First-principles data

We ran ωB97M-V/SMD//B3LYP-D4 on the intermediate in the aqueous cleavage of the In-P bond of In(OH)2(H2O)-PH2 (a cluster model of InP) by acid hydrolysis with H3O⁺ (3 further explicit waters, etchant at 1 mol/L, hydrolysis; at this point: with the bond whole and no new group other than water on the metal) and found that its In-P Wiberg bond order (bond to the leaving group) is 0.57, its intrinsic atomic orbital charge on the central In is 1.51 e and its intrinsic atomic orbital charge on the leaving P is 0.23 e.
We ran ωB97M-V/C-PCM//B3LYP-D4 on the formation of H2O and P(O)(OH)2(OGeH2GeH3) from H3PO4 and GeH2(OH)(GeH3) in aqueous solution (undissociated molecules at 1 mol/L in pure water, no explicit solvent) (remark: checked against only a few measurements) and found that its Gibbs energy of reaction at 25 °C is -4.5 kJ/mol.
We ran ωB97M-V//ωB97X-D3(BJ) on the reactant complex of the gas-phase protolysis Rh(cod)Cp + HCl → Rh(cod)Cl + CpH (singlet; cod: 1,5-cyclooctadiene) (remark: not checked against measurements) and found that its enthalpy at 298 K relative to the separated reactants is -27.8 kJ/mol.
We ran CCSD(T)//ωB97X-D3(BJ) on gaseous AsCl2Br (name: bromodichloroarsine) and found that its vertical ionization energy is 10.49 eV.
When an In atom (bonded to 6 O; 3.85 Å from the defect) at an O vacancy (charge 0; the missing O was bonded to 2 Ga and 1 Zn; nearest metals Ga at 1.6 Å, Ga at 1.6 Å, Zn at 2.0 Å, Zn at 3.8 Å and In at 3.8 Å) in amorphous InGaZnO4 is calculated with LAK on r2SCAN geometries (remark: such values missed their lab check, which had only other elements; a learned potential made the glass), the quadrupole coupling C_Q of ¹¹⁵In is -230 MHz.
We ran ωB97M-V/SMD//B3LYP-D4 on the Si(NH2)2F-NHSiH3 + H2O reaction in aqueous solution (Si–N cleavage, silicon nitride cluster model) (4 further explicit waters, in pure water, associative path) (remark: this method missed its lab check; ωB97M-V's Si-N barriers are far below those from measured etch rates) and found that its gas-phase electronic part of the Gibbs energy barrier at 25 °C is -19.1 kJ/mol, its continuum solvation part of the Gibbs energy barrier at 25 °C is 9.1 kJ/mol, its zero-point part of the Gibbs energy barrier at 25 °C is 13.0 kJ/mol, its thermal enthalpy part of the Gibbs energy barrier at 25 °C is -6.1 kJ/mol and its entropic (-TΔS) part of the Gibbs energy barrier at 25 °C is 62.3 kJ/mol.
We ran HSE06 on r2SCAN geometries on an In atom (bonded to 5 O; 3.84 Å from the defect) at interstitial H (charge +1; as a hydroxyl; nearest metals In at 2.4 Å, In at 2.8 Å, Zn at 2.8 Å, In at 2.8 Å and In at 2.9 Å) in amorphous oxide with a metal composition of In:Ga:Zn = 3:1:1 (remark: such values missed their lab check, which had only other elements; a learned potential made the glass) and found that its quadrupole coupling C_Q of ¹¹⁵In is 179 MHz.
When an In atom (bonded to 6 O at 2.08 to 2.32 Å) in amorphous oxide with a metal composition of In:Ga:Zn = 4:2:3 (defect-free, quenched sample 2) is calculated with r2SCAN with semicore states (remark: such values missed their lab check, which had only other elements; a learned potential made the glass; the sign means little, as η is near 1), the quadrupole coupling C_Q of ¹¹⁵In is -172 MHz.
When interstitially incorporated Zn in amorphous MgAl2O4 (mean over cells' lowest sites) is calculated with HSE06 on r2SCAN geometries (remark: not checked against measurements; a learned potential made the glass), the transition level above valence band (+2/0) is 3.73 eV.
We ran PBE0-D3(BJ)//ωB97X-D3(BJ) on the gas-phase dissociative electron attachment e⁻ + AlMe2F → AlMe2⁻ + F (remark: not checked against measurements) and found that its thermochemical threshold energy at 0 K is 5.88 eV.
We ran DFT-r2SCAN on an O atom (neighbours Ga at 1.86 Å (which has 4 O), In at 2.16 Å (5 O), In at 2.23 Å (6 O), In at 2.33 Å (6 O); 2.77 Å from the defect) at an O vacancy (charge +1; the missing O was bonded to 2 In, 1 Ga and 1 Zn; nearest metals Ga at 1.8 Å, In at 2.3 Å, In at 2.4 Å, Zn at 2.5 Å and Ga at 3.2 Å) in amorphous oxide with a metal composition of In:Ga:Zn = 2:1:3 (remark: not checked against measurements; a learned potential made the glass; it may ionize in a larger cell; this form is never the stable one in HSE06) and found that its isotropic ¹⁷O hyperfine coupling is -54.1 MHz, its principal ¹⁷O hyperfine value (smallest in size) is -47.2 MHz, its principal ¹⁷O hyperfine value (middle in size) is -47.4 MHz and its principal ¹⁷O hyperfine value (largest in size) is -67.6 MHz.
When an O atom (bonded to 2 In and 1 Ga; 3.20 Å from the defect) at interstitial H (charge -1; as a hydroxyl; nearest metals In at 2.6 Å, In at 2.6 Å, In at 2.7 Å, Ga at 2.8 Å and In at 2.8 Å) in amorphous oxide with a metal composition of In:Ga:Zn = 2:2:1 is calculated with HSE06 on r2SCAN geometries (remark: such values missed their lab check; a learned potential made the glass; it may ionize in a larger cell; metals trap two of the electrons, and in HSE06 such forms are almost never as stable as charge +1), the quadrupole coupling C_Q of ¹⁷O is 3.69 MHz.
We ran r2SCAN-D4//ωB97X-D3(BJ) on the gas-phase dissociative ionization e⁻ + AsMe2(NCO) → AsMe2⁺ + NCO + 2 e⁻ (remark: not checked against measurements) and found that its thermochemical threshold energy at 0 K is 11.32 eV.
When Si-site Mg (Mg_{Si}) in alpha-quartz SiO2 (P3_221, no. 154) (charge -2, C2 symmetry) is calculated with RPBE at r2SCAN's lattice, the mean distance from Mg to 4 O neighbours (for the defect's Mg) is 1.901 Å.
We ran harmonic transition-state theory on rev-vdW-DF2 on the elementary step CH3O* + * → CH3* + O* on Mo(110) (remark: this method missed its lab check on barriers; a stray imaginary mode, so a lower structure may lie near) and found that its log10 of the forward rate constant in s⁻¹ (200 °C) is 2.1, its log10 of the forward rate constant in s⁻¹ (300 °C) is 4.2, its log10 of the forward rate constant in s⁻¹ (400 °C) is 5.7 and its log10 of the backward rate constant in s⁻¹ (300 °C, per site at unit coverages) is -9.7.
We ran transition-state theory on optB88-vdW//r2SCAN+rVV10 on the reaction O-H* + Ru(EtCp)2 → O-Ru(EtCp)* + EtCpH (Ru(EtCp)2 = bis(ethylcyclopentadienyl)ruthenium) at a full inhibitor layer of acetic acid (bound by AcOH + OH* → C2H3O2* + H2O; 6.7 per nm²), less one molecule per cell, on amorphous HfO2 with 6.7 OH per 100 Å² of surface (1.19 nm² cell, gas at 10 Pa) (remark: not checked against measurements; a surface atom is drawn up, over an unknown barrier; one patch of a glass that a learned potential made; other bonds change too; with estimated vibrations) and found that its Arrhenius activation energy of desorption of the gaseous product (250 °C) is 1.18 eV and its log10 of the rate constant of desorption of the gaseous product in s⁻¹ (250 °C) is 7.3.
When the CH3C(C)(CH3)NH2 adsorbate on Co(0001) is calculated with optB88-vdW//rev-vdW-DF2 (remark: the same calculation in rev-vdW-DF2 missed its lab check), the formation energy (against CH4(g), NH3(g) and H2(g)) is 2.69 eV.
When an O atom (neighbours Ga at 1.83 Å (which has 3 O), Ga at 2.10 Å (6 O), In at 2.17 Å (4 O), In at 2.36 Å (6 O); 3.2 Å from the defect) at an O vacancy (charge +1; the missing O was bonded to 1 In, 2 Ga and 1 Zn; nearest metals In at 2.0 Å, Ga at 2.0 Å, Zn at 2.5 Å, Ga at 2.5 Å and Ga at 3.5 Å) in amorphous oxide with a metal composition of In:Ga:Zn = 3:2:1 is calculated with LAK on r2SCAN geometries (remark: a learned potential made the glass; this form is never the stable one in HSE06), the net s spin on the atom (in its PAW sphere) is 0.004 electrons and the net p spin on the atom (in its PAW sphere) is 0.066 electrons.
We ran DFT-r2SCAN on a Ga atom (with a share of the trapped electrons; neighbours O at 1.87, 1.87 and 1.97 Å; nearest metal Zn at 2.55 Å; 1.53 Å from the defect) at an O vacancy (charge 0; the missing O was bonded to 1 In, 1 Ga and 1 Zn; nearest metals Ga at 1.5 Å, Zn at 1.6 Å, In at 2.2 Å, Zn at 3.3 Å and Zn at 3.4 Å) in amorphous oxide with a metal composition of In:Ga:Zn = 2:1:2 (remark: such values missed their lab check; a learned potential made the glass) and found that its quadrupole coupling C_Q of ⁷¹Ga is 14.1 MHz and its field-gradient asymmetry η is 0.34.
We ran r2SCAN+rVV10 with PBEsol's Born charges and ε∞ on rutile TiO2 with 1 Al_Ti and 1 H_i per 8-f.u. cell (lowest arrangement found, (001) film at -2% biaxial strain, space group P1, the ideal rutile cell's axes a ≤ b, single domain at 0 K and fixed strain) (remark: this method missed its lab check; undoped rutile TiO2 comes out much too soft) and found that its lowest principal static permittivity is 61.0, its middle principal static permittivity is 104 and its highest principal static permittivity is 129.
When Rh self-diffusion along the Σ5 (310)[001] symmetric tilt grain boundary in fcc Rh is calculated with RPBE (remark: the same calculation in r2SCAN missed its lab check), the activation energy including any defect formation (along [001]) is 1.24 eV, the activation energy including any defect formation (along [1-30]) is 1.22 eV and the activation energy in the easiest direction minus the bulk's is -2.22 eV.
When the reaction Si-H + H2S → Si-SH + H2 of one molecule with one Si-H bond in hydrogenated amorphous silicon nitride (SiN:H) with 20% H (modelled as Si44N62H26) (at one 1.48 Å bond picked as typical, with the attacked Si bonded to 1 H and 3 N, and the leaving H to 1 Si) is calculated with transition-state theory on r2SCAN+rVV10 (remark: not checked against measurements; the glass is a bond-switching model; may be several orders of magnitude too high; no tunnelling or back reaction), the log10 of the rate constant in s⁻¹ (once the molecule is beside the bond, 25 °C) is -7.9 and the log10 of the rate per bond in s⁻¹ (in equilibrium with the gas at 1 bar, 25 °C) is -28.4.
When a-In-Ga-O (In:Ga = 3:1) containing an O_i defect (at a site where it rests at charge 0 as a peroxide ion, with O bonded to In at 2.12 Å, In at 2.13 Å, In at 2.63 Å, and O bonded to In at 2.16 Å, In at 2.41 Å, In at 2.54 Å) is calculated with HISS (remark: a learned potential made the glass; not checked against measurements, and a related check on crystals missed; a single hole may be bound too weakly; one site in one model), the transition level below conduction band (0/-1) is 0.49 eV, the transition level below conduction band (-1/-2) is 1.36 eV, the transition level above valence band (0/-1) is 2.65 eV and the transition level above valence band (-1/-2) is 1.79 eV.
We ran a collision-limit estimate on ωB97M-V//PBE0-D3(BJ) on the gas-phase reaction [BHMe2]2 → 2 BHMe2 (remark: not checked against measurements) and found that its log10 of an upper bound on the high-pressure rate constant in s⁻¹ (200 °C) is 9.7, its log10 of an upper bound on the high-pressure rate constant in s⁻¹ (300 °C) is 11.5 and its log10 of an upper bound on the high-pressure rate constant in s⁻¹ (400 °C) is 12.7.